otherwise H-covered Si(001)-2×1, reaction Al(CH3)3(g) → Al(CH3)2* + CH3* (dissociative adsorption) at the two atoms of one dimer (bare Si and bare Si), 2.36 nm² cell; r2SCAN+rVV10; zero-point energy correction to the adsorption energy before reaction 0.02 eV; zero-point correction to the reaction energy (from the separated reactants to the product) 0.08 eV